Computed values

Crystal, Symmetry, Theory, Surface energy [J/m²]
tetragonal Zn4Li3AsS8(102) surface, P-4, r2SCAN, 0.47
tetragonal Al2Ni8Si(101) surface, P4/mmm, r2SCAN, 2.40